formula  system  theory  remark  average segregation energy per solute atom, referenced to the solute's most stable site in bulk Ru (negative = bound) [eV]
C at the asymmetric 70° grain boundary (10 -6 -4 1)/(8 -6 -2 -9) in hcp Ru  lowest arrangement found, 1.99 solute atoms per nm²  DFT (r2SCAN)  not checked against measurements; the solute changed the boundary's structure; a lower structure may exist  -1.58